DFT results

r²SCAN run on CsNdS2 in P6_3/mmc, biaxial ε∥ = +3%, (0001) plane finished: largest on-site spin moment = 3.028 Bohr magnetons, strain-induced change in total energy = 14.05 meV per atom, half-trace of the in-plane stress tensor (compression negative) = 2.325 GPa
HISS run on Zn2GaAl2 in I4/mmm finished: calculated energy gap = 0.00 eV